Computed values

Mg$_3$WO$_4$H$_2$S$_2$ (space group #156) by r²SCAN+rVV10 => incompressibility 62 GPa